First-principles data

Formula & Symmetry & Case & Method & Remark & Surface energy γ [J m⁻²] \\
\hline
ZrCuZn2 & Fm-3m & (311) surface & DFT (r2SCAN) & perhaps lowered by a distortion & 1.44 \\